First-principles data

PET-OMAD-S (machine-learned potential) predicts that the (10-10) facet of N1 Ti3 Zn1 [No. 194] (14.7 Å slab) has a surface energy of 1.73 J m-2.

HISS predicts that the (110) surface of ScHfZn2 [Fm-3m] (6.9 Å film) (remark: doubtful: it includes the strain energy of another functional's geometry) has a surface energy of 1.69 J m-2.

DFT-LDA predicts that the (001) facet of As2 Pd4 Sc1 [No. 136] (8.0 Å slab) (remark: doubtful: it includes the strain energy of another functional's geometry) has a surface energy of 1.53 J m-2.

r2SCAN+SOC predicts that the (11-20) facet of C2 Hf4 In1 Sb1 [No. 187] (6.7 Å slab) (remark: doubtful: it includes the strain energy of another functional's geometry) has a surface energy of 1.98 J m-2.

HSE06 hybrid DFT predicts that the (001) surface of BaSO4 [Pnma] (7.1 Å film) has a surface energy of 0.33 J m-2.

DFT-LDA gives the (101) facet of Co1 Pt5 [No. 123] (10.6 Å slab) (remark: doubtful: it includes the strain energy of another functional's geometry) a surface energy of 2.37 J m-2.

HSE06 hybrid DFT gives the (010) facet of Al1 B1 In2 Sb4 [No. 8] (8.6 Å slab) (remark: doubtful: it includes the strain energy of another functional's geometry) a surface energy of 0.33 J m-2.

r2SCAN meta-GGA predicts that the (11-20) facet of N2 Se1 Th2 [No. 164] (8.0 Å slab) has a surface energy of 1.19 J m-2.

PET-OMAD-S (machine-learned potential) gives the (100) facet of Ga2 La1 Sc2 [No. 139] (6.6 Å slab) a surface energy of 1.02 J m-2.

optB88-vdW predicts that the (10-10) surface of Y6GaSn2 [P-62m] (14.2 Å film) (remark: doubtful: it includes the strain energy of another functional's geometry) has a surface energy of 1.20 J m-2.

DFT (PBEsol) gives the (001) facet of Bi1 Sc3 Te2 [No. 71] (12.4 Å slab) a surface energy of 0.78 J m-2.

r2SCAN meta-GGA predicts that the (10-10) facet of Al3 Au1 Sc2 [No. 194] (13.9 Å slab) has a surface energy of 1.38 J m-2.

HSE06 hybrid DFT gives the (110) facet of Co1 Ir4 [No. 87] (8.4 Å slab) (remark: doubtful: it includes the strain energy of another functional's geometry) a surface energy of 3.36 J m-2.

SevenNet-0 (machine-learned potential) predicts that the (110) surface of RuB2 [Pmmn] (9.7 Å film) has a surface energy of 1.56 J m-2.

r2SCAN+SOC gives the (010) facet of Cu2SnS3 (dicopper tin trisulfide) [No. 43] (11.4 Å slab) (remark: doubtful: it includes the strain energy of another functional's geometry) a surface energy of 0.50 J m-2.

HSEsol predicts that the (11-20) facet of Au1 La2 Si2 Zn1 [No. 187] (4.3 Å slab) (remark: doubtful: it includes the strain energy of another functional's geometry) has a surface energy of 1.34 J m-2.

DFT (PBEsol) gives the (100) surface of Ca2Ir2In [P4/mbm] (6.9 Å film) a surface energy of 1.22 J m-2.

rev-vdW-DF2 gives the (100) facet of Ga1 Pd8 Te2 [No. 2] (8.1 Å slab) (remark: doubtful: it includes the strain energy of another functional's geometry) a surface energy of 1.18 J m-2.

GAM predicts that the (110) facet of Cu1 Sc1 Sr1 Te3 [No. 63] (12.1 Å slab) (remark: doubtful: it includes the strain energy of another functional's geometry) has a surface energy of 0.29 J m-2.

r2SCAN meta-GGA gives the (0001) facet of Al4 Co3 [No. 166] (12.8 Å slab) a surface energy of 1.84 J m-2.

r2SCAN+SOC gives the (110) facet of Ir1 Ru1 Sc2 [No. 225] (6.7 Å slab) a surface energy of 2.26 J m-2.

PET-MAD-S 1.6 (machine-learned potential) gives the (001) facet of As1 Sn3 Te2 [No. 12] (19.7 Å slab) a surface energy of 0.25 J m-2.

HSE06 hybrid DFT gives the (10-10) facet of Co1 Cu4 Pt1 [No. 164] (9.0 Å slab) (remark: doubtful: it includes the strain energy of another functional's geometry) a surface energy of 1.54 J m-2.

HSE06 hybrid DFT gives the (010) facet of Cl2 Si1 Sr3 [No. 71] (13.2 Å slab) a surface energy of 0.17 J m-2.

HISS predicts that the (110) facet of In1 Pd3 Sn2 [No. 63] (12.2 Å slab) (remark: doubtful: it includes the strain energy of another functional's geometry) has a surface energy of 1.06 J m-2.

r2SCAN meta-GGA gives the (010) surface of Ca6AgGa5 [Cmmm] (7.7 Å film) a surface energy of 0.85 J m-2.

MACE-MPA-0 (machine-learned potential) predicts that the (110) facet of Au3 In1 Sb2 [No. 139] (8.4 Å slab) has a surface energy of 0.29 J m-2.

MS1 predicts that the (001) facet of antiferroelectric sodium cyanide (9.7 Å slab) (remark: doubtful: it includes the strain energy of another functional's geometry) has a surface energy of 0.46 J m-2.

PET-OMat-S (machine-learned potential) predicts that the (001) facet of Br3 Rb2 Tl1 [No. 71] (14.3 Å slab) has a surface energy of 0.16 J m-2.

HSE06 hybrid DFT predicts that the (010) facet of Al1 In2 N2 P1 [No. 44] (10.0 Å slab) (remark: doubtful: it includes the strain energy of another functional's geometry) has a surface energy of 0.02 J m-2.

r2SCAN+D3(BJ) gives the (100) facet of Al3 Ga2 O8 [No. 12] (13.5 Å slab) a surface energy of 1.41 J m-2.

DFT (PBEsol) predicts that the (11-20) facet of ordered In0.75Ga0.25Te [No. 166] (4.3 Å slab) has a surface energy of 0.25 J m-2.